tetragonal SrAl2ZrO6 (I-42m, tetragonal) was studied in PBEsol, where its m_h* (harmonic average over directions) equals 0.976 m_0.